DFT results

Within RPBE, a dangling bond on an As atom back-bonded to one As, one Ga and one In, near the interface between Al2O3 and In0.5Ga0.5As(001) terminated by As (1.4 Å into the In0.5Ga0.5As from interface 2, the lower As-terminated (001) face of In0.5Ga0.5As against Al2O3, total charge 0, reaction: among the atoms of As• + H2S, a step that forms As-S) (remark: one path at one site in one model; the start was held apart, and is no minimum; not checked against measurements) is found to have an IS energy referenced to the separated reactants, neutral dangling bond and gas-phase H2S of 0.86 eV.